Simulation summary

crystal & symmetry & method & spectral width of the indefinite-permittivity range [eV] & average interband dielectric loss factor ε″ over the 800–2500 nm band \\
\hline
Sc$_{5}$CoIr$_{4}$ & P4/mmm, #123 & r2SCAN & 0.00 & 48 \\
Hf2Co3Zn & R-3m & r2SCAN & 0.00 & 42 \\
Ti$_{3}$Ir$_{2}$Ga$_{3}$ & P-62m, #189 & r2SCAN & 0.00 & 54 \\
Mg$_{6}$In$_{5}$Ge & P2/m, #10 & r2SCAN & 0.00 & 36 \\
V$_{4}$Ir$_{2}$CN & P-3m1, #164 & r2SCAN & 0.00 & 52 \\
Cu$_{2}$MnGaS$_{4}$ & I-42m, #121 & r2SCAN & 0.00 & 4.1 \\
Mg$_{3}$ZrCd$_{4}$ & P4/mmm, #123 & r2SCAN & 0.00 & 35 \\
La$_{2}$MgZn$_{4}$Al$_{3}$ & P-4m2, #115 & r2SCAN & 0.00 & 27 \\
CaAg$_{2}$Sn$_{3}$ & Immm, #71 & r2SCAN & 0.00 & 56 \\
Y$_{5}$SnS$_{5}$ & C2/m, #12 & r2SCAN+rVV10 & 0.00 & 3.5 \\
La$_{5}$Ir$_{2}$Zn$_{5}$ & C2/m, #12 & r2SCAN & 0.00 & 46 \\
Sc$_{4}$RhZn$_{3}$ & Pmmm, #47 & r2SCAN & 0.00 & 19 \\